{"compound": "Au3 La2 Rh1 Zn4", "space_group": "P4̄m2", "system": "neutral La antisite on the Zn site (LaZn) (site 2 of 3), 30-atom cell", "method": "r2SCAN+SOC", "average DOS within approximately ±0.4 eV of the Fermi level [states/eV per atom]": 0.590}
{"compound": "Co1 Mn1 Rh1 Zn1", "space_group": "F4̄3m", "method": "r2SCAN", "average DOS within approximately ±0.4 eV of the Fermi level [states/eV per atom]": 0.883, "spin polarization near the Fermi level [%]": -31.31, "highest spin moment of any atom [Bohr magnetons]": 3.646}
{"compound": "Ru3 Ta2", "space_group": "I4/mmm", "method": "r2SCAN", "average DOS within approximately ±0.4 eV of the Fermi level [states/eV per atom]": 0.620}
{"compound": "Ag1 Co2 Rh1", "space_group": "P3m1", "method": "PBEsol", "average DOS within approximately ±0.4 eV of the Fermi level [states/eV per atom]": 0.955, "spin polarization near the Fermi level [%]": -25.92, "highest spin moment of any atom [Bohr magnetons]": 1.817}
{"compound": "Cu1 Ni1 Si2 Zr1", "space_group": "I4̄m2", "method": "r2SCAN", "average DOS within approximately ±0.4 eV of the Fermi level [states/eV per atom]": 0.286}
{"compound": "4Hc-TaSe₂", "space_group": "P6₃mc", "system": "Ag dopant on a Ta site (AgTa) (site 1 of 2), 1 in 12", "method": "optB88-vdW", "average DOS within approximately ±0.4 eV of the Fermi level [states/eV per atom]": 0.675}
{"compound": "O1 Se1 U1", "space_group": "P4/nmm", "system": "neutral missing U atom (VU), 24-atom cell", "method": "r2SCAN", "remark": "doubtful", "average DOS within approximately ±0.4 eV of the Fermi level [states/eV per atom]": 0.686, "spin polarization near the Fermi level [%]": 93.66}
{"compound": "Pt4 Sc1 Sr2 Zn3", "space_group": "P4̄m2", "method": "r2SCAN+SOC", "average DOS within approximately ±0.4 eV of the Fermi level [states/eV per atom]": 0.400}
{"compound": "Ni1 Ti3", "space_group": "Pm3̄n", "system": "Co dopant on a Ni site (CoNi), 1 in 8", "method": "LDA", "average DOS within approximately ±0.4 eV of the Fermi level [states/eV per atom]": 1.372}
{"compound": "Cu1 F6 Sb1", "space_group": "P3̄1c", "system": "Ag dopant on a Cu site (AgCu), 1 in 6", "method": "r2SCAN", "average DOS within approximately ±0.4 eV of the Fermi level [states/eV per atom]": 0.477}
{"compound": "Br5 I1 Mo1 Rb2", "space_group": "I4mm", "system": "neutral missing Mo atom (VMo), 36-atom cell", "method": "r2SCAN+rVV10", "average DOS within approximately ±0.4 eV of the Fermi level [states/eV per atom]": 0.352, "spin polarization near the Fermi level [%]": 81.30, "net magnetic moment of the simulation cell (spin only) [Bohr magnetons]": 6.001, "highest spin moment of any atom [Bohr magnetons]": 1.703}
{"compound": "Sc5Sb4Bi", "space_group": "Immm", "system": "Sn substituting for Sb (site 2 of 2), 25% Sn", "method": "HSE06", "average DOS within approximately ±0.4 eV of the Fermi level [states/eV per atom]": 0.230}
{"compound": "A15 Nb₃In", "system": "Ag dopant on an In site (AgIn), 1 in 8", "method": "PBEsol", "average DOS within approximately ±0.4 eV of the Fermi level [states/eV per atom]": 1.284}
{"compound": "In2 Pt3", "space_group": "P6₃/mmc", "system": "Ga dopant on a Pt site (GaPt), 1 in 24", "method": "r2SCAN+D3(BJ)", "average DOS within approximately ±0.4 eV of the Fermi level [states/eV per atom]": 0.250}
{"compound": "V3B2", "space_group": "P4/mbm", "method": "r2SCAN-L", "average DOS within approximately ±0.4 eV of the Fermi level [states/eV per atom]": 0.395}
{"compound": "Ge4 Pd7 Pt1 Si4", "space_group": "Cm", "system": "far pair", "method": "HSE06", "average DOS within approximately ±0.4 eV of the Fermi level [states/eV per atom]": 0.213}
{"compound": "Ag1 Pd7", "space_group": "Fm3̄m", "system": "neutral Ag antisite on the Pd site (AgPd) (next to 2 Ag and 10 Pd), 32-atom cell", "method": "MS1", "average DOS within approximately ±0.4 eV of the Fermi level [states/eV per atom]": 1.283}
{"compound": "BaPtIrGe2", "space_group": "I-4m2", "system": "neutral Ir interstitial, 25-atom cell", "method": "HSE06", "average DOS within approximately ±0.4 eV of the Fermi level [states/eV per atom]": 0.261}
{"compound": "K2IrF6", "space_group": "P-3m1", "system": "Cs substituting for K, 1 in 6", "method": "PBEsol", "average DOS within approximately ±0.4 eV of the Fermi level [states/eV per atom]": 0.569, "spin polarization near the Fermi level [%]": -59.13, "net magnetic moment of the simulation cell (spin only) [Bohr magnetons]": 3, "highest spin moment of any atom [Bohr magnetons]": 0.549}
{"compound": "Cu3Au-type VPt₃", "system": "Ta dopant on a Pt site (Ta_Pt), 1 in 24", "method": "PBEsol", "average DOS within approximately ±0.4 eV of the Fermi level [states/eV per atom]": 1.059, "spin polarization near the Fermi level [%]": 53.48, "net magnetic moment of the simulation cell (spin only) [Bohr magnetons]": 10.41, "highest spin moment of any atom [Bohr magnetons]": 1.484}
{"compound": "Bi1 Hf2 Pt9", "space_group": "P4/mmm", "system": "neutral Hf antisite on the Pt site (HfPt) (site 3 of 4), 24-atom cell", "method": "r2SCAN", "average DOS within approximately ±0.4 eV of the Fermi level [states/eV per atom]": 0.462}
{"compound": "As1 Hf1 Mo1", "space_group": "P31m", "method": "WC", "average DOS within approximately ±0.4 eV of the Fermi level [states/eV per atom]": 0.438}
{"compound": "1T-TiTe2", "space_group": "P-3m1", "method": "optB88-vdW", "average DOS within approximately ±0.4 eV of the Fermi level [states/eV per atom]": 0.556}
{"compound": "PtAgF6", "space_group": "R-3", "system": "neutral Ag-on-Pt antisite, 32-atom cell", "method": "optB88-vdW", "average DOS within approximately ±0.4 eV of the Fermi level [states/eV per atom]": 0.530}